Relaxed structures from a DFT study of HCOOH adsorbed on Rh(100)

They can include metastable forms and reference structures, such as a clean host or a free molecule. Learned potentials proposed many of the starting structures, and made any amorphous part.

A slab (CH2O2Rh80), relaxed in rev-vdW-DF2 with the first 48 atoms held:
85
Lattice="10.7803 0 0 0 10.7803 0 0 0 25" pbc="T T F"
Rh 0 0 6
Rh 2.695 0 6
Rh 5.39 0 6
Rh 8.085 0 6
Rh 0 2.695 6
Rh 2.695 2.695 6
Rh 5.39 2.695 6
Rh 8.085 2.695 6
Rh 0 5.39 6
Rh 2.695 5.39 6
Rh 5.39 5.39 6
Rh 8.085 5.39 6
Rh 0 8.085 6
Rh 2.695 8.085 6
Rh 5.39 8.085 6
Rh 8.085 8.085 6
Rh 1.347 1.347 7.906
Rh 4.043 1.347 7.906
Rh 6.738 1.347 7.906
Rh 9.433 1.347 7.906
Rh 1.347 4.043 7.906
Rh 4.043 4.043 7.906
Rh 6.738 4.043 7.906
Rh 9.433 4.043 7.906
Rh 1.347 6.738 7.906
Rh 4.043 6.738 7.906
Rh 6.738 6.738 7.906
Rh 9.433 6.738 7.906
Rh 1.347 9.433 7.906
Rh 4.043 9.433 7.906
Rh 6.738 9.433 7.906
Rh 9.433 9.433 7.906
Rh 0 0 9.811
Rh 2.695 0 9.811
Rh 5.39 0 9.811
Rh 8.085 0 9.811
Rh 0 2.695 9.811
Rh 2.695 2.695 9.811
Rh 5.39 2.695 9.811
Rh 8.085 2.695 9.811
Rh 0 5.39 9.811
Rh 2.695 5.39 9.811
Rh 5.39 5.39 9.811
Rh 8.085 5.39 9.811
Rh 0 8.085 9.811
Rh 2.695 8.085 9.811
Rh 5.39 8.085 9.811
Rh 8.085 8.085 9.811
Rh 1.355 1.345 11.728
Rh 4.043 1.35 11.728
Rh 6.733 1.352 11.736
Rh 9.429 1.353 11.728
Rh 1.349 4.04 11.729
Rh 4.046 4.042 11.729
Rh 6.745 4.046 11.745
Rh 9.426 4.036 11.742
Rh 1.345 6.739 11.727
Rh 4.054 6.729 11.74
Rh 6.737 6.747 11.732
Rh 1.349 9.431 11.726
Rh 4.04 9.435 11.727
Rh 6.735 9.439 11.728
Rh 9.44 9.425 11.721
Rh 9.412 6.714 11.756
Rh 0.034 2.686 13.547
Rh 2.676 5.393 13.548
Rh 5.383 8.116 13.547
Rh 8.089 10.761 13.539
Rh 2.703 0.003 13.554
Rh 5.391 0.021 13.559
Rh 8.171 2.627 13.601
Rh 2.71 2.692 13.555
Rh 0.009 5.386 13.556
Rh 5.319 5.435 13.599
Rh 8.105 5.399 13.627
Rh 0 8.085 13.556
Rh 2.692 8.09 13.554
Rh 8.084 8.099 13.551
Rh 0.005 10.775 13.551
Rh 5.437 2.741 13.655
O 6.598 4.909 15.177
C 6.264 3.613 15.37
O 7.466 2.885 15.721
H 7.2 1.973 15.969
H 5.499 3.481 16.162

A slab (CH2O2Rh80), relaxed in rev-vdW-DF2 with the first 48 atoms held:
85
Lattice="10.7803 0 0 0 10.7803 0 0 0 25" pbc="T T F"
Rh 0 0 6
Rh 2.695 0 6
Rh 5.39 0 6
Rh 8.085 0 6
Rh 0 2.695 6
Rh 2.695 2.695 6
Rh 5.39 2.695 6
Rh 8.085 2.695 6
Rh 0 5.39 6
Rh 2.695 5.39 6
Rh 5.39 5.39 6
Rh 8.085 5.39 6
Rh 0 8.085 6
Rh 2.695 8.085 6
Rh 5.39 8.085 6
Rh 8.085 8.085 6
Rh 1.347 1.347 7.906
Rh 4.043 1.347 7.906
Rh 6.738 1.347 7.906
Rh 9.433 1.347 7.906
Rh 1.347 4.043 7.906
Rh 4.043 4.043 7.906
Rh 6.738 4.043 7.906
Rh 9.433 4.043 7.906
Rh 1.347 6.738 7.906
Rh 4.043 6.738 7.906
Rh 6.738 6.738 7.906
Rh 9.433 6.738 7.906
Rh 1.347 9.433 7.906
Rh 4.043 9.433 7.906
Rh 6.738 9.433 7.906
Rh 9.433 9.433 7.906
Rh 0 0 9.811
Rh 2.695 0 9.811
Rh 5.39 0 9.811
Rh 8.085 0 9.811
Rh 0 2.695 9.811
Rh 2.695 2.695 9.811
Rh 5.39 2.695 9.811
Rh 8.085 2.695 9.811
Rh 0 5.39 9.811
Rh 2.695 5.39 9.811
Rh 5.39 5.39 9.811
Rh 8.085 5.39 9.811
Rh 0 8.085 9.811
Rh 2.695 8.085 9.811
Rh 5.39 8.085 9.811
Rh 8.085 8.085 9.811
Rh 1.345 1.345 11.73
Rh 4.042 1.349 11.731
Rh 6.739 1.349 11.731
Rh 9.433 1.346 11.732
Rh 1.349 4.042 11.731
Rh 4.048 4.048 11.747
Rh 6.73 4.048 11.747
Rh 9.43 4.04 11.73
Rh 1.349 6.739 11.731
Rh 4.047 6.73 11.746
Rh 6.726 6.726 11.745
Rh 9.43 6.739 11.729
Rh 1.346 9.433 11.732
Rh 4.04 9.431 11.729
Rh 6.74 9.43 11.729
Rh 9.436 9.436 11.729
Rh 10.777 5.39 13.55
Rh 5.394 8.101 13.55
Rh 5.39 10.777 13.549
Rh -0.001 -0.001 13.557
Rh 2.696 -0.001 13.556
Rh 0 2.696 13.556
Rh 2.692 2.692 13.554
Rh 5.391 2.675 13.551
Rh 8.088 2.694 13.556
Rh 2.675 5.392 13.551
Rh 8.101 5.393 13.551
Rh 2.694 8.088 13.556
Rh 8.082 8.083 13.552
Rh 10.778 8.085 13.556
Rh 8.084 10.777 13.556
Rh 5.401 5.4 13.665
H 6.8 6.922 15.506
O 5.18 5.168 15.791
O 6.656 6.752 16.5
C 5.777 5.799 16.671
H 5.587 5.578 17.733

A slab (CH2O2Rh80), relaxed in rev-vdW-DF2 with the first 48 atoms held:
85
Lattice="10.7803 0 0 0 10.7803 0 0 0 25" pbc="T T F"
Rh 0 0 6
Rh 2.695 0 6
Rh 5.39 0 6
Rh 8.085 0 6
Rh 0 2.695 6
Rh 2.695 2.695 6
Rh 5.39 2.695 6
Rh 8.085 2.695 6
Rh 0 5.39 6
Rh 2.695 5.39 6
Rh 5.39 5.39 6
Rh 8.085 5.39 6
Rh 0 8.085 6
Rh 2.695 8.085 6
Rh 5.39 8.085 6
Rh 8.085 8.085 6
Rh 1.347 1.347 7.906
Rh 4.043 1.347 7.906
Rh 6.738 1.347 7.906
Rh 9.433 1.347 7.906
Rh 1.347 4.043 7.906
Rh 4.043 4.043 7.906
Rh 6.738 4.043 7.906
Rh 9.433 4.043 7.906
Rh 1.347 6.738 7.906
Rh 4.043 6.738 7.906
Rh 6.738 6.738 7.906
Rh 9.433 6.738 7.906
Rh 1.347 9.433 7.906
Rh 4.043 9.433 7.906
Rh 6.738 9.433 7.906
Rh 9.433 9.433 7.906
Rh 0 0 9.811
Rh 2.695 0 9.811
Rh 5.39 0 9.811
Rh 8.085 0 9.811
Rh 0 2.695 9.811
Rh 2.695 2.695 9.811
Rh 5.39 2.695 9.811
Rh 8.085 2.695 9.811
Rh 0 5.39 9.811
Rh 2.695 5.39 9.811
Rh 5.39 5.39 9.811
Rh 8.085 5.39 9.811
Rh 0 8.085 9.811
Rh 2.695 8.085 9.811
Rh 5.39 8.085 9.811
Rh 8.085 8.085 9.811
Rh 1.343 1.349 11.73
Rh 4.039 1.346 11.729
Rh 6.733 1.349 11.742
Rh 9.428 1.352 11.734
Rh 1.337 4.045 11.729
Rh 4.035 4.046 11.717
Rh 6.748 4.038 11.737
Rh 9.434 4.042 11.732
Rh 1.347 6.74 11.728
Rh 4.038 6.748 11.725
Rh 6.739 6.73 11.729
Rh 9.434 6.736 11.727
Rh 1.352 9.433 11.73
Rh 6.737 9.423 11.73
Rh 9.421 9.444 11.74
Rh 4.064 9.456 11.761
Rh 2.676 2.703 13.548
Rh 5.329 2.744 13.535
Rh 5.386 5.402 13.546
Rh 8.092 8.058 13.547
Rh 0.012 0.002 13.55
Rh 2.686 0.005 13.558
Rh 5.37 0.008 13.633
Rh 10.774 2.698 13.557
Rh 2.693 5.392 13.552
Rh 8.087 5.379 13.559
Rh 10.774 5.388 13.555
Rh 0.002 8.083 13.554
Rh 2.695 8.086 13.557
Rh 5.391 8.072 13.554
Rh 8.152 10.731 13.602
Rh 8.004 2.654 13.671
O 6.846 0.459 15.167
C 7.169 1.764 15.411
H 6.306 2.369 15.764
H 8.912 1.294 16.09
O 8.209 1.947 16.306

A slab (CH2O2Rh80), relaxed in rev-vdW-DF2 with the first 48 atoms held:
85
Lattice="10.7803 0 0 0 10.7803 0 0 0 25" pbc="T T F"
Rh 0 0 6
Rh 2.695 0 6
Rh 5.39 0 6
Rh 8.085 0 6
Rh 0 2.695 6
Rh 2.695 2.695 6
Rh 5.39 2.695 6
Rh 8.085 2.695 6
Rh 0 5.39 6
Rh 2.695 5.39 6
Rh 5.39 5.39 6
Rh 8.085 5.39 6
Rh 0 8.085 6
Rh 2.695 8.085 6
Rh 5.39 8.085 6
Rh 8.085 8.085 6
Rh 1.347 1.347 7.906
Rh 4.043 1.347 7.906
Rh 6.738 1.347 7.906
Rh 9.433 1.347 7.906
Rh 1.347 4.043 7.906
Rh 4.043 4.043 7.906
Rh 6.738 4.043 7.906
Rh 9.433 4.043 7.906
Rh 1.347 6.738 7.906
Rh 4.043 6.738 7.906
Rh 6.738 6.738 7.906
Rh 9.433 6.738 7.906
Rh 1.347 9.433 7.906
Rh 4.043 9.433 7.906
Rh 6.738 9.433 7.906
Rh 9.433 9.433 7.906
Rh 0 0 9.811
Rh 2.695 0 9.811
Rh 5.39 0 9.811
Rh 8.085 0 9.811
Rh 0 2.695 9.811
Rh 2.695 2.695 9.811
Rh 5.39 2.695 9.811
Rh 8.085 2.695 9.811
Rh 0 5.39 9.811
Rh 2.695 5.39 9.811
Rh 5.39 5.39 9.811
Rh 8.085 5.39 9.811
Rh 0 8.085 9.811
Rh 2.695 8.085 9.811
Rh 5.39 8.085 9.811
Rh 8.085 8.085 9.811
Rh 1.348 1.349 11.735
Rh 4.04 1.349 11.729
Rh 9.424 1.345 11.738
Rh 6.738 1.353 11.737
Rh 1.354 4.05 11.722
Rh 4.047 4.043 11.73
Rh 9.434 4.044 11.733
Rh 1.348 6.742 11.729
Rh 4.043 6.737 11.728
Rh 6.733 6.728 11.725
Rh 9.434 6.737 11.728
Rh 4.03 9.429 11.727
Rh 6.734 9.43 11.72
Rh 9.446 9.439 11.746
Rh 6.755 4.025 11.754
Rh 1.331 9.448 11.757
Rh 8.08 8.074 13.547
Rh 8.048 10.747 13.532
Rh 2.71 0 13.557
Rh 2.692 2.702 13.55
Rh 5.371 2.695 13.557
Rh 8.055 2.714 13.629
Rh 10.756 2.679 13.612
Rh 0.005 5.387 13.551
Rh 2.691 5.387 13.553
Rh 5.386 5.391 13.556
Rh 8.086 5.408 13.553
Rh 0.001 8.06 13.561
Rh 2.696 8.079 13.556
Rh 5.391 8.087 13.553
Rh 5.378 10.776 13.55
Rh 10.773 10.765 13.642
C 10.219 1.966 15.492
O 10.405 0.667 15.554
O 8.81 2.346 15.693
H 8.358 1.523 15.986
H 0.046 2.592 16.178
